Computed values

nickel dinitrate (Ni(NO$_3$)$_2$) (#205)
functional: r²SCAN+U
11 component of the elastic stiffness tensor in Voigt notation: 68.4 GPa
12 component of the elastic stiffness tensor in Voigt notation: 48.2 GPa
44 component of the elastic stiffness tensor in Voigt notation: 28.1 GPa

V$_6$PdPt (#200)
functional: r²SCAN
11 component of the elastic stiffness tensor in Voigt notation: 387 GPa
12 component of the elastic stiffness tensor in Voigt notation: 101 GPa
44 component of the elastic stiffness tensor in Voigt notation: 80.5 GPa

Cs$_2$ReO$_3$Cl$_3$ (#62)
functional: r²SCAN+rVV10
11 component of the elastic stiffness tensor in Voigt notation: 25.3 GPa
12 component of the elastic stiffness tensor in Voigt notation: 10.8 GPa
13 component of the elastic stiffness tensor in Voigt notation: 16.0 GPa
22 component of the elastic stiffness tensor in Voigt notation: 35.1 GPa
23 component of the elastic stiffness tensor in Voigt notation: 12.4 GPa
33 component of the elastic stiffness tensor in Voigt notation: 31.9 GPa

NaLi$_3$CoTeO$_6$ (#5)
functional: r²SCAN+U
44 component of the elastic stiffness tensor in Voigt notation: 39.3 GPa
55 component of the elastic stiffness tensor in Voigt notation: 46.8 GPa
66 component of the elastic stiffness tensor in Voigt notation: 66.7 GPa
15 component of the elastic stiffness tensor in Voigt notation: 15.0 GPa
25 component of the elastic stiffness tensor in Voigt notation: -14.7 GPa
35 component of the elastic stiffness tensor in Voigt notation: 0.1 GPa

C4H10N4O6 (P21/c)
functional: r²SCAN+rVV10
46 component of the elastic stiffness tensor in Voigt notation: 2.6 GPa

Ba$_2$CaB$_2$S$_6$ (#12)
functional: r²SCAN
46 component of the elastic stiffness tensor in Voigt notation: 4.4 GPa

AuO (#12)
functional: r²SCAN+rVV10
44 component of the elastic stiffness tensor in Voigt notation: 34.0 GPa
55 component of the elastic stiffness tensor in Voigt notation: 10.9 GPa
66 component of the elastic stiffness tensor in Voigt notation: 1.0 GPa
15 component of the elastic stiffness tensor in Voigt notation: -12.2 GPa
25 component of the elastic stiffness tensor in Voigt notation: -3.7 GPa
35 component of the elastic stiffness tensor in Voigt notation: -18.8 GPa

Sb6O5F8 (P1)
functional: r²SCAN+rVV10
45 component of the elastic stiffness tensor in Voigt notation: -1.4 GPa
46 component of the elastic stiffness tensor in Voigt notation: 2.4 GPa
56 component of the elastic stiffness tensor in Voigt notation: 2.0 GPa